Calculated properties

When A-type La2O3 ((0001)-plane biaxial strain: +0.5%) is calculated with PBE, the frequency of the lowest Γ-point optical mode (negative values denote imaginary frequencies) is 97.70 1/cm and the orientationally averaged electronic relative permittivity εr,∞ is 4.761. In the lab, unstrained La2O3 (P-3m1) shows an electronic permittivity of 4 (from refractive index squared).

We ran PW91 on GeHf2O6 (No. 139) (remark: doubtful: the gap is so narrow that the bands may be crossed or inverted) and found that its calculated smallest valence-to-conduction band gap at the same k-point is 0.560 eV.

When K5AgS3 (P-62m) (on the lattice of K5AgSe3) is calculated with LDA (remark: doubtful), the hole effective mass (harmonic mean over directions) is 7.090 m0.

We ran CHGNet 0.3.0 (machine-learned potential) on beta-N4Si3 (uniaxially strained by +2.4% along [1-100]) and found that its total energy per atom referenced to zero strain is 4.645 meV per atom and its axial stress under uniaxial loading (tensile positive) is 5.912 GPa.